Simulation summary

Task: estimate the r2SCAN+rVV10 result for zinc blende GaN with Dy on 25% of the cation sites (stress-free, one quasi-random Ga36Dy12N48 cell) (remark: the same calculation in HSE06 missed its lab check; 4f levels left out).
Answer: computed band gap (counting any defect levels) 2.10 eV

Task: estimate the r2SCAN+rVV10 result for the reaction Si-Si + H2O → Si-OH + H-Si of one molecule with one Si-Si bond in Si-rich a-SiN:H with 13 at.% H (Si₅₂N₅₆H₁₆ model) (at one 2.34 Å bond picked as typical, with the attacked Si bonded to 3 N and 1 Si, and the leaving Si to 2 N and 2 Si at angles of 98°, 118° and 121° to the bond, at the transition state) (remark: the glass is a bond-switching model; leaves out any barrier to the bond's final parting).
Answer: Bader charge of the attacked Si 2.82 e, Bader charge of the leaving Si 1.56 e, Bader charge of the molecule's O -1.34 e and Bader charge of the transferred H 0.04 e